Calculated properties

When rhombohedral AlGaP2 [No. 160] (-3.6% equibiaxial strain in (0001), other strain components zero) is calculated with PBEsol, the average nearest-neighbor distance is 2.300 Å, the min. Ga–1NN distance is 2.295 Å and the longest Ga bond length in the first coordination shell is 2.318 Å.
We ran PBE+U on tetragonal Fe2O4Sc [No. 88] and found that its magnetic moment is 0.00 μ_B/atom.
When tetragonal AlBa2O6Ta [No. 123] is calculated with PBEsol (remark: doubtful), the direction-averaged hole mass m_h (harmonic mean) is 1.396 m_e.
When orthorhombic AlAsInP [No. 25] ((001) in-plane biaxial strain of +0.75%) is calculated with MACE-MPA-0 (machine-learned potential), the energy difference ΔE with respect to the unstrained lattice is 0.696 meV atom⁻¹ and the half-trace of the in-plane stress tensor (compression negative) is 0.600 GPa.